DFT results

Within r²SCAN, YZrTaN3 [P21/m] is found to have a real part ε_1 of the complex permittivity for 633 nm light of 3.0 and an imaginary part of the dielectric function at 633 nm of 8.3.